First-principles data

We ran ωB97X-D3(BJ) on an intermediate of the gas-phase oxidative addition PtCl2(CO) + SiH4 → PtH(SiH3)Cl2(CO) (singlet, with both the old and the new bonds) and found that its Si–H distance (bond broken in the reaction) is 1.72 Å, its Si-H MBO (bond broken on reaction) is 0.40, its platinum–silicon distance for the bond that the reaction forms is 2.46 Å, its Pt-Si Mayer bond order (bond formed by the reaction) is 0.59, its platinum–hydrogen distance for the bond that the reaction forms is 1.63 Å and its Pt-H Mayer bond order (bond formed by the reaction) is 0.49. We ran r2SCAN-D4//ωB97X-D3(BJ) on the reactant-side complex (HfCl4 + Si(CH3)(OSiH3)3 → Hf(CH3)Cl3 + SiCl(OSiH3)3, gas phase) (singlet; second reactant: a molecular model of a methyl; surface modeled: a low-k organosilicate) (remark: not checked against measurements) and found that its relative enthalpy at 298 K (vs. separated reactants) is -42.6 kJ/mol. We ran RPBE//r2SCAN+rVV10 on the etch step CH3Cl(g) → CH3 (on 1 O) + Cl (on 1 Mg) (CH3Cl breaking its C-Cl bond) on unpassivated MgO(100) surface (A_cell = 1.41 nm²) (remark: not checked against measurements) and found that its adsorption energy ΔE_ads of the unreacted species (more negative = more strongly bound) is 0.12 eV and its ΔE_rxn from isolated reactants to product is 0.32 eV. When the 180° domain wall on (010) in polar orthorhombic (Pca21) ZrO2 (with the tetragonal pattern kept and the polar layers shifted by half a cell, at -3% biaxial strain across the polar axis) is calculated with HSE06 on r2SCAN+rVV10 geometries (remark: not checked against measurements), the calculated VBM–CBM gap (of a single domain, on the supercell's k-mesh) is 5.44 eV, the calculated VBM–CBM gap (with the walls, on the supercell's k-mesh) is 5.38 eV, the valence band maximum referenced to the monodomain VBM is 0.09 eV and the CBO relative to a single domain is 0.02 eV.